Calculated properties

crystal	symmetry	case	theory	remark	result
Ga2NSb	P3m1	-	optB88-vdW	-	density of states within about 0.2 eV of the Fermi energy 0.371 states/eV per atom
LiAg3	No. 194	-	optB86b-vdW	doubtful	density of states within about 0.2 eV of the Fermi energy 0.306 states/eV per atom
Sn2SiGe3	No. 44	(001) in-plane biaxial strain of -1%	RPBE	-	density of states within about 0.2 eV of the Fermi energy 0.041 states/eV per atom
Ru3Pt	No. 221	-	DFT (r2SCAN)	-	density of states within about 0.2 eV of the Fermi energy 0.972 states/eV per atom; average Fermi velocity 5.976 10⁵ m/s; modulus of rigidity (Hill average) 202.4 GPa; Hill-averaged Young's modulus 502.2 GPa; second-order elastic constant C11 528.3 GPa; second-order elastic constant C12 220.6 GPa
CoCdB2	Amm2	at 7.5 GPa	DFT-LDA	-	density of states within about 0.2 eV of the Fermi energy 0.511 states/eV per atom; average Fermi velocity 3.085 10⁵ m/s
VMoSiN	No. 160	at a pressure of 1.5 GPa	DFT (PBEsol)	-	density of states within about 0.2 eV of the Fermi energy 0.666 states/eV per atom; average Fermi velocity 3.277 10⁵ m/s
MoReS2Te2	-	sheet, +1.2% uniaxial strain along a shortest lattice vector	DFT (PBE)	-	density of states within about 0.2 eV of the Fermi energy 0.530 states/eV per atom
CoAg2Cu	No. 25	at a pressure of 9 GPa	DFT (PBEsol)	-	density of states within about 0.2 eV of the Fermi energy 0.900 states/eV per atom; spin polarization near E_F -65.53 %; largest atomic spin magnetic moment 1.546 μ_B
CoAg	R-3m	-	DFT-LDA	-	density of states within about 0.2 eV of the Fermi energy 1.283 states/eV per atom; average Fermi velocity 2.991 10⁵ m/s; spin polarization near E_F -74.81 %; largest atomic spin magnetic moment 1.737 μ_B
SnSiGe2	R3m	-1% biaxial strain in the (10-10) plane	DFT (PBEsol)	-	density of states within about 0.2 eV of the Fermi energy 0.052 states/eV per atom; strain energy E_s 2.193 meV/atom; average in-plane stress (tensile positive) -1.366 GPa
AgCuSn2	No. 164	-	DFT (PBE)	-	density of states within about 0.2 eV of the Fermi energy 0.361 states/eV per atom; average Fermi velocity 10.23 10⁵ m/s; direction-averaged ω_p 7.313 eV; in-plane Drude plasma frequency 7.831 eV; Drude plasma energy ħω_p along the c axis 6.149 eV; ⟨ρλ⟩ (orientational average) 10.29 10⁻¹⁶ Ω m²
VSSe	-	two-dimensional structure	DFT (PBEsol)	-	density of states within about 0.2 eV of the Fermi energy 0.492 states/eV per atom; spin polarization near E_F -10.54 %; average two-dimensional elastic modulus E_2D 88.19 N/m; largest atomic spin magnetic moment 0.725 μ_B
NiAl2	No. 139	+1% (001) biaxial strain, out-of-plane dimension fixed	DFT (PBEsol)	-	density of states within about 0.2 eV of the Fermi energy 0.264 states/eV per atom; average Fermi velocity 8.055 10⁵ m/s; strain energy E_s 2.040 meV/atom; average in-plane stress (tensile positive) 2.594 GPa
RhCoAl4	No. 123	-	DFT (PBE)	-	density of states within about 0.2 eV of the Fermi energy 0.435 states/eV per atom
Pt3TeSe5	P31m	+3% uniaxial strain along [11-20], other dimensions held	rev-vdW-DF2	-	density of states within about 0.2 eV of the Fermi energy 0.295 states/eV per atom; strain energy E_s 9.308 meV/atom; longitudinal stress in uniaxial tension (+) or compression (−) 4.651 GPa
MnRhNiSn	No. 216	-	DFT (PBE)	-	density of states within about 0.2 eV of the Fermi energy 0.764 states/eV per atom; average Fermi velocity 4.042 10⁵ m/s; spin polarization near E_F -32.83 %; largest atomic spin magnetic moment 3.574 μ_B
Nd2FeO4	No. 139	-	DFT (PBEsol)	-	density of states within about 0.2 eV of the Fermi energy 1.911 states/eV per atom; spin polarization near E_F 69.49 %; largest atomic spin magnetic moment 2.749 μ_B
IrPdGe	P63/mmc	on the lattice of IrNiGe	DFT (PBE)	-	density of states within about 0.2 eV of the Fermi energy 0.457 states/eV per atom
W4Cr	R-3m	-	DFT (PBEsol)	-	density of states within about 0.2 eV of the Fermi energy 0.548 states/eV per atom
WReO6	P4/mmm	-3.6% biaxial strain in the (001) plane	DFT (r2SCAN)	-	density of states within about 0.2 eV of the Fermi energy 0.160 states/eV per atom
Ti3Ir3GeSi2	No. 174	(0001) in-plane biaxial strain of -2%	rSCAN	-	density of states within about 0.2 eV of the Fermi energy 0.557 states/eV per atom
GaAlPSb	No. 160	using the GaAlAsSb cell parameters	r2SCAN+D3(BJ)	doubtful	density of states within about 0.2 eV of the Fermi energy 0.022 states/eV per atom
TaWN2	No. 25	-	DFT (r2SCAN)	-	density of states within about 0.2 eV of the Fermi energy 0.378 states/eV per atom; average Fermi velocity 5.161 10⁵ m/s
Zr2Si3C3Sn2	P3m1	-	optB88-vdW	-	density of states within about 0.2 eV of the Fermi energy 0.546 states/eV per atom
ordered Mg0.75Cd0.25	No. 221	-	SCAN	-	density of states within about 0.2 eV of the Fermi energy 0.384 states/eV per atom; average Fermi velocity 10.52 10⁵ m/s
TiNiGeSi	Pm	+1% uniaxial strain along [100]	TPSS	-	density of states within about 0.2 eV of the Fermi energy 0.579 states/eV per atom
D022 TaAl3	No. 139	-1% [110] uniaxial strain	rev-vdW-DF2	-	density of states within about 0.2 eV of the Fermi energy 0.151 states/eV per atom; average Fermi velocity 3.499 10⁵ m/s
PbHfNP	-	two-dimensional structure, biaxial in-plane strain ε = -3%	DFT (PBEsol)	-	density of states within about 0.2 eV of the Fermi energy 0.489 states/eV per atom
Mn2TlS2	No. 139	-	rev-vdW-DF2	-	density of states within about 0.2 eV of the Fermi energy 0.796 states/eV per atom; spin polarization near E_F -37.26 %; largest atomic spin magnetic moment 0.806 μ_B
Hf3Zr4Ge	Pmm2	-	DFT-LDA	-	density of states within about 0.2 eV of the Fermi energy 1.018 states/eV per atom
Yb2RbTlS2Se2	No. 160	(0001) in-plane biaxial strain of -1.2%	DFT (PBEsol)	doubtful	density of states within about 0.2 eV of the Fermi energy 1.585 states/eV per atom; strain energy E_s 1.587 meV/atom
Ni2AlSb	No. 99	-	DFT-LDA	-	density of states within about 0.2 eV of the Fermi energy 0.422 states/eV per atom; average Fermi velocity 4.991 10⁵ m/s